Hg2ZnTe3 (I-4m2), Bi on the Te site (next to 4 Hg), 1/15 substitution; PET-OMAD-S (machine-learned potential); ΔE_sub: 1.1 eV
NiV2Se4(010) slab (C2/m), slab thickness = 6.7 Å; SG4; density of states within about 0.2 eV of the Fermi energy: 0.889 states/eV per atom
Co2AgAl3(110) slab (P4/mmm), slab thickness = 8.0 Å; PBEsol; γ_surf: 1.9 J m⁻²
Zn3Ga3Al (R-3), neutral Zn on the Ga site, 28-site supercell; LDA; density of states within about 0.4 eV of the Fermi energy: 0.302 states/eV per atom
Pd4NiAlP (P4/mmm); HSE06; density of states within about 0.4 eV of the Fermi energy: 0.137 states/eV per atom
NbMo3As6 (Cm), neutral B interstitial, 30-atom cell, from the pure elements; MACE-MPA-0 (machine-learned potential); energy of formation: 0.5 eV
tugtupite (Na4BeAlSi4O12Cl), Ca on the Na site, 1/8 substitution; r2SCAN; a-axis length: 8.658 Å; lattice parameter c: 8.916 Å; average distance from the impurity site to the 5 nearest atoms: 2.437 Å; atomic volume change ΔΩ/Ω0: 1.361 %
TiCoPtAl (R3m), Sc on the Ti site, 1/8 substitution; HSE06 (remark: doubtful); total magnetic moment per cell: 0.249 Bohr magnetons; maximum site-projected spin moment: 1.836 Bohr magnetons
Rb2AgRhCl6(11-20) slab (P-3m1), slab thickness = 10.4 Å; r2SCAN; E_vac − E_CBM: 4.4 eV
InTeS2(10-10) slab (R-3m), slab thickness = 6.5 Å; PBEsol; average nearest-neighbor distance: 2.494 Å; separation of the film's two opposite outermost atomic planes: 6.248 Å; min. internuclear distance: 2.331 Å
Ni3Sn(100) slab (I4/mmm), slab thickness = 7.5 Å; PBEsol; γ_surf: 2.0 J m⁻²
CoIr3In8 (P422); PBEsol; density of states within about 0.4 eV of the Fermi energy: 0.618 states/eV per atom; ΔH_mix relative to IrIn2 (I4/mcm) and CoIn2 (I4/mcm): 4.135 meV per atom
L12 Pd3Sn, Ni on the Pd site, 1/24 substitution; r2SCAN; ΔE_sub: 0.7 eV
ScV2B6 (P6/mmm), neutral vanadium vacancy defect, supercell size: 27 atoms, reference: pure elements; r2SCAN; energy of formation: 3.8 eV
Ag3Cu, (0001)-oriented slab, thickness ~9 Å, Mg replacing the outermost Ag atoms; TM; work function φ: 4.2 eV
Sr2Fe2OSe2F2 (I4/mmm), (100) surface, 4.0 Å film; HSEsol; ionization energy: 5.1 eV
L12 TaCo3, W on the Ta site, W doping level: 12.5%; MGGAC; density of states within about 0.4 eV of the Fermi energy: 0.693 states/eV per atom
TaSn2Se6 (C2/m); r2SCAN+D3(BJ); mean interlayer spacing ⟨d⟩: 6.237 Å
RhSbS(001) slab (P213), slab thickness = 12.0 Å; HSE06; E_vac − E_CBM: 4.4 eV
HfCuZn(11-20) slab (P-6m2), slab thickness = 8.6 Å; PBEsol; work function φ: 4.6 eV
InB4P5 (Cm), neutral In on the P site (next to 3 B), supercell size: 30 atoms, reference: pure elements; PBEsol; energy of formation: 3.1 eV
La2AlSi(100) slab (P21/m), slab thickness = 11.7 Å; PET-MAD-S 1.6 (machine-learned potential); γ_surf: 1.1 J m⁻²
Sc5In2GaN8 (Cm), O on the N site (site 7 of 8), 1/32 substitution; r2SCAN; calculated maximum gap around the Fermi energy: 1.653 eV; calculated energy gap between occupied and unoccupied states: 0.000 eV
Mn2Pd3Au6(100) slab (C2/m), slab thickness = 8.6 Å; optB86b-vdW; work function φ: 5.0 eV